Calculated properties

gas-phase electron-impact dissociative ionization RhFCl + e⁻ → F⁺ + RhCl + 2e⁻ by B2GP-PLYP-D3(BJ)//ωB97X-D3(BJ) (remark: not checked against measurements) => thermochemical threshold at 0 K 21.27 eV
m-Ni4B3, after r2SCAN structural relaxation, unit cell with b < a < c by r2SCAN + Boltzmann transport with a constant mean free path (remark: this method missed its lab check; the bands' parts of the mean Hall coefficient nearly cancel, so unequal scattering could change even its sign) => apparent charge-carrier density from the modulus of the mean Hall constant at 295 K 5.40 ×10²² cm⁻³, Hall mobility at 295 K normalized to a 1 nm mean free path 0.716 cm² V⁻¹ s⁻¹
bare cobalt (0001) facet, etch step ClF3(g) → Cl (on 3 Co) + 3 F (each on 3 Co) (ClF3 breaking its Cl-F bond), surface unit cell of 0.84 nm² by rev-vdW-DF2//r2SCAN+rVV10 (remark: not checked against measurements) => reaction energy from the separated reactants to the product -9.08 eV
amorphous HfO2/amorphous Al2O3 heterostructure, O vacancy (charge +2; 0.5 Å into the amorphous Al2O3 from the interface; nearest its centre are O at 1.5 Å, Hf at 2.0 Å and Al at 2.0 Å) in a stack by PBEsol on HSE06 geometries (remark: atoms' shifts narrowly missed their lab check; one small model of the interface; includes a wider rearrangement of the stack) => initial-state shift in the 1s binding energy of one oxygen atom caused by the defect centered 1.5 Å away -0.20 eV, initial-state shift in the 4f binding energy of one hafnium atom caused by the defect centered 2.0 Å away -0.06 eV, initial-state shift in the 2p binding energy of one aluminum atom caused by the defect centered 2.0 Å away 0.97 eV, initial-state shift in the 1s binding energy of one oxygen atom caused by the defect centered 2.3 Å away 1.38 eV, initial-state shift in the 1s binding energy of one oxygen atom caused by the defect centered 2.4 Å away 0.66 eV, initial-state shift in the 2p binding energy of one aluminum atom caused by the defect centered 2.5 Å away -0.34 eV
amorphous Si3N4 film surface with NH2 and NH site densities of 4.3 and 4.3 nm⁻², respectively, reaction [C4H7O2]* + MoO2Cl2 → Cl* + [C4H7O2]MoO2Cl at a full inhibitor layer of butanoic acid (bound by nPrCOOH + NH2* → C4H7O2* + NH3; 4.3 per nm²), less one molecule per cell,, 1.16 nm² surface unit cell by r2SCAN+rVV10 (remark: not checked against measurements; an unconfirmed saddle; its edge-sharing tetrahedra may be unusually reactive; one patch of a glass that a learned potential made; the slab has a lower form) => ETS − E(separated reactants) 0.87 eV, activation barrier relative to the adsorbed state 1.73 eV
fluorinated (-111)-oriented slab of monoclinic HfO2 with 18.3 × 10¹⁴ fluorine atoms per cm², ligand transfer F* + BCl3 → Cl* + BFCl2, which hands Cl to a top Hf atom (originally bonded to 5 F and 3 O; already with 1 Cl in place of as many F), surface unit cell of 1.31 nm² by RPBE//r2SCAN+rVV10 (remark: not checked against measurements; a surface atom is also pulled from its site; the starting surface has a lower form; the surface is metastable, as it has a lower form) => ΔEr from isolated reactants to desorbed products -1.08 eV, ΔE_rxn (separated reactants → adsorbed products, before desorption) -0.18 eV, ΔE_des of the gaseous product -0.90 eV
B atom dissolved interstitially in amorphous Ti37Al27C36, starting positions at the largest voids, after relaxation, mean over sites by RPBE on r2SCAN geometries (remark: not checked against measurements; a learned potential made the glass; the glass settled further at some sites) => formation energy in the B-rich limit (bulk B reference) 0.05 eV
one additional H atom incorporated in an amorphous Pd80Si20 matrix, single cell, highest saddle point on the lowest-barrier percolation path, Pd neighbors at 1.74, 1.75 and 1.82 Å, no ZPE correction by PBEsol on rescaled r2SCAN geometries (remark: the same calculation in r2SCAN missed its lab check on diffusion barriers; for H in metallic glasses such barriers are mostly above the measured ones; a learned potential made the glass) => Ea for permeation from H2(g) per atom 0.04 eV, diffusion activation energy ED 0.43 eV
amorphous In-Ga-Zn oxide (In:Ga:Zn = 10:1:1), O atom (bonded to 3 In; 3.15 Å from the defect) at an O vacancy holding two H (charge +2; as one H on metal and a hydroxyl; the missing O was bonded to 4 In; nearest metals In at 2.1 Å, In at 2.2 Å, In at 2.3 Å, In at 2.3 Å and In at 3.4 Å) by DFT (r2SCAN) (remark: not checked against measurements; a learned potential made the glass; without the cell's charged background, about 0.2 eV higher per unit of positive charge; with the core hole its sign may differ) => initial-state ΔBE(O 1s) vs. the O mean in the defect-free film 0.01 eV, O 1s binding energy shift in the initial-state approximation, relative to the same atom without the defect 0.13 eV
layered hexagonal GaN doped with 16.7 cat% B, held flat, on a wurtzite-phase (0001) template at +1% epitaxial strain, single quasirandom Ga40B8N48 supercell by HSE06 on r2SCAN+rVV10 geometries (remark: this method missed its lab check) => calculated Eg (counting any defect levels) 3.0 eV
gaseous Hf(OMe)4(AsH3), name: (arsine)tetramethoxohafnium by ωB97M-V//ωB97X-D3(BJ) => As 4p contribution to the orbital occupied by the extra electron in the rearranged anion 56 %, H 1s contribution to the orbital occupied by the extra electron in the rearranged anion 25 %, Hf 5d contribution to the orbital occupied by the extra electron in the rearranged anion 9 %, O 2p contribution to the orbital occupied by the extra electron in the rearranged anion 4 %, ⟨r²⟩^(1/2) of the extra electron's orbital in the rearranged anion 2.1 Å
a-InGaZnO4, O atom (bonded to 1 In, 1 Ga and 1 Zn; 3.26 Å from the defect) at an O vacancy (charge +2; the missing O was bonded to 1 In and 3 Zn; nearest metals Zn at 2.0 Å, In at 2.2 Å, Zn at 2.4 Å, Zn at 2.7 Å and Zn at 3.3 Å) by LAK on r2SCAN geometries (remark: such values missed their lab check; a learned potential made the glass; includes a lasting rearrangement of the glass; the sign means little, as η is near 1) => C_Q (e²qQ/h) of ¹⁷O -2.86 MHz
inward diffusion of O at the W(110) surface, 1.8 O atoms/nm², from its most stable site on the surface to that 2.15 to 4.3 Å deep by RPBE on rescaled rev-vdW-DF2 geometries => zero-point-exclusive overall barrier height 5.54 eV
e + BCl2(AsH3) → Cl + BCl(AsH3)+ + 2e (dissociative ionization, gas phase) by ωB97M-V//ωB97X-D3(BJ) (remark: not checked against measurements) => thermochemical threshold at 0 K 11.13 eV
S/IrAl(110) (Al–Ir-terminated surface), S coverage 2.0 atoms/nm², lowest-energy site by BEEF-vdW on rescaled rev-vdW-DF2 geometries (remark: the same calculation in rev-vdW-DF2 missed its lab check on pure metals) => energy of adsorption per S atom from H2S gas with release of H2 gas (negative for an exothermic process) -1.39 eV
t-ZrO2:Zn (P42/nmc) with 3.12% Zn on the cation sublattice and 1.56% charge-compensating V_O on the O sublattice, relaxed lattice parameters and positions (zero stress), one Zr31ZnO63 SQS, no configurational averaging by DFT (r2SCAN) (remark: not checked against measurements) => average high-frequency dielectric constant ε∞ 5.02
single N-for-O substitution in an amorphous oxide with cation composition In:Ga:Zn = 3:1:1, O site originally coordinated by Zn (2.07 Å) and three In (2.12, 2.16 and 2.22 Å) by DFT (r2SCAN) (remark: a learned potential made the glass; not checked against measurements, and a related check on crystals missed; one site in one model) => (+/-) transition level above the valence band 0.60 eV
SiON wet-etch step in which HF cleaves the Si-O bond of the model cluster Si(NH2)3-OSiH3 in water, explicit solvation by 3 further H2O, 1 mol dm⁻³ etchant, by an associative mechanism by DLPNO-CCSD(T)/CBS//B3LYP-D4 plus ωB97M-V/SMD solvation (remark: this method missed its lab check) => ΔG(INT3, adduct) vs. separated reactants at 25 °C -62.5 kJ/mol, Gibbs free energy of the fourth transition state (Si-O bond cleavage) relative to the separated reactants at 25 °C 6.8 kJ/mol, Gibbs free energy change from the separated reactants to the product complex at 25 °C -64.1 kJ/mol
H-adsorbed TiN(100) (θ = 16.8 H/nm², initially adsorbate-free surface), reaction 1/2 H2(g) → H(surface), surface unit cell of 0.71 nm² by rev-vdW-DF2//r2SCAN+rVV10 (remark: not checked against measurements; a rebuilt layer, which a real surface needn't reach) => ΔEr averaged over coverage from 0 to this value 0.05 eV, coverage-averaged reaction energy, 11.2 nm⁻² → this coverage -0.01 eV
e + TaH2F3 → H + TaHF3+ + 2e (dissociative ionization, gas phase) by PBE0-D3(BJ)//ωB97X-D3(BJ) (remark: not checked against measurements) => thermochemical threshold at 0 K 10.37 eV
HfO2/SiO2/Si(110), O atom (bonded to 1 Si at 1.62 Å and 1 Hf at 2.03 Å with an angle of 124°; 2.9 Å from the defect's centre; 0.8 Å into the amorphous HfO2 from the SiO2/HfO2 interface nearest the channel's upper face) at an O vacancy (charge 0; 1.6 Å into the amorphous SiO2 from the SiO2/HfO2 interface nearest the channel's upper face) in a stack by HSE06 ΔSCF (remark: atoms' shifts narrowly missed their lab check; one small model of the interface) => ΔBE (O 1s, same atom, with defect minus without) 0.10 eV
gas-phase EI fragmentation pathway C2F5COF + e⁻ → [C2F5]⁺ + FCO + 2e⁻, parent molecule: pentafluoropropionyl fluoride by r2SCAN-D4//ωB97X-D3(BJ) => thermochemical threshold at 0 K 12.72 eV
adatom-reconstructed clean Ge(111)-2×2, reaction Si2H6(g) → SiH3* + SiH3* (dissociative adsorption; SiH3 goes to the Ge adatom and SiH3 to the Ge rest atom) at an adatom and the nearest rest atom (bare Ge and bare Ge), surface cell area 1.66 nm² by r2SCAN+rVV10 (remark: not checked against measurements) => reactant adsorption energy (negative if bound) -0.35 eV, reaction energy relative to the separated reactants -1.31 eV
4H-carborundum, Ta substituting for Si, 4H structure, k site of the Si sublattice, defect charge +1 by r2SCAN + T-matrix (remark: not checked against measurements; the defect's scattering is probably a little low; a weak resonance can come from the cell's size) => resonance frequency for phonon scattering 3.5 THz